Calculated properties

LiSi₂N₃ in Cmc2₁, orthorhombic, nitrogen on the silicon site | r2SCAN with HSE06 band edges | (1+/0) level relative to the valence band maximum: 1.78 eV | (1+/0) level's depth below the conduction band minimum: 4.72 eV | (0/1-) level relative to the valence band maximum: 2.11 eV | (0/1-) level's depth below the conduction band minimum: 4.39 eV | (1-/2-) level relative to the valence band maximum: 3.91 eV | (1-/2-) level's depth below the conduction band minimum: 2.60 eV
CsSbH2Cl8 in P-1, Mo on Sb's site | r2SCAN+rVV10 with HSE06 band edges | (1+/0) level relative to the valence band maximum: 1.29 eV | (1+/0) level's depth below the conduction band minimum: 2.11 eV | (0/1-) level relative to the valence band maximum: 2.91 eV | (0/1-) level's depth below the conduction band minimum: 0.49 eV
ThRb₂F₆ in P-62m, hexagonal, interstitial hydrogen | DD-RSH-CAM | (1+/1-) level relative to the valence band maximum: 8.86 eV | (1+/1-) level's depth below the conduction band minimum: 3.81 eV
K-phase YSiO₂N in C2/c, monoclinic, oxygen on the nitrogen site, 8f site, fractional coordinates 0.1, 0.34, 0.12 | r2SCAN with HSE06 band edges (remark: By its imaginary polar vibration the perfect crystal would distort at 0 K, and these numbers are for the undistorted form) | (1+/1-) level relative to the valence band maximum: 4.62 eV | (1+/1-) level's depth below the conduction band minimum: 1.15 eV
InCdAgSe₃ in Cm, monoclinic, interstitial hydrogen | HSE06 hybrid DFT | (1+/0) level relative to the valence band maximum: 0.73 eV | (1+/0) level's depth below the conduction band minimum: 0.01 eV
Zn2Ti3O8 in P4332, Nb on Ti's site | HSE06 hybrid DFT (remark: further charges may be stable) | (1+/0) level relative to the valence band maximum: 4.04 eV | (1+/0) level's depth below the conduction band minimum: 0.37 eV
4H-SiC in P63mc, S on C's site next to vanadium (V, which isn't a vacancy) on Si's site | r2SCAN meta-GGA | (3+/2+) level relative to the valence band maximum: 0.11 eV | (2+/1+) level relative to the valence band maximum: 0.72 eV | (1+/0) level relative to the valence band maximum: 2.44 eV
kermesite (antimony oxysulfide), sulfur-site vacancy, 2i site at (0.49, 0.31, 0.2) | DD-RSH-CAM (remark: further charges may be stable) | (2+/0) level relative to the valence band maximum: 1.23 eV | (2+/0) level's depth below the conduction band minimum: 0.94 eV
wurtzite GaN in P63mc, Cd on Ga's site next to Li on Ga's site | r2SCAN meta-GGA | (2-/3-) level relative to the valence band maximum: 1.54 eV
CaF2 in Fm-3m, Na on Ca's site next to interstitial F | PBE0 | (1+/0) level relative to the valence band maximum: 1.19 eV | (0/1-) level relative to the valence band maximum: 1.86 eV | (1-/2-) level relative to the valence band maximum: 2.96 eV
IrSbAs in P21/c, Si on As's site | r2SCAN with HSE06 band edges | (0/1-) level relative to the valence band maximum: 0.01 eV | (0/1-) level's depth below the conduction band minimum: 1.27 eV
hexagonal gallium(III) sulfide, sulfur-site vacancy, Wyckoff position 6a (0.0, 0.35, 0.87) | r2SCAN with HSE06 band edges (remark: further charges may be stable) | (2+/0) level relative to the valence band maximum: 0.92 eV | (2+/0) level's depth below the conduction band minimum: 2.00 eV
Ruddlesden-Popper Al₂La₂SrO₇, lanthanum on the strontium site | HSE06 hybrid DFT (remark: further charges may be stable) | (1+/0) level relative to the valence band maximum: 4.35 eV | (1+/0) level's depth below the conduction band minimum: 0.02 eV
Bi10Mo3O24 in C2, interstitial O | r2SCAN with HSE06 band edges (remark: further charges may be stable) | (0/2-) level relative to the valence band maximum: 1.06 eV | (0/2-) level's depth below the conduction band minimum: 2.76 eV
GeAsSe in Pnna, orthorhombic, iodine on the selenium site | DD-RSH-CAM (remark: further charges may be stable) | (1+/1-) level relative to the valence band maximum: 1.80 eV | (1+/1-) level's depth below the conduction band minimum: 0.76 eV
SnCaSr in Pnma, orthorhombic, lanthanum on the calcium site | DD-RSH-CAM | (1+/0) level relative to the valence band maximum: 0.61 eV | (1+/0) level's depth below the conduction band minimum: 0.00 eV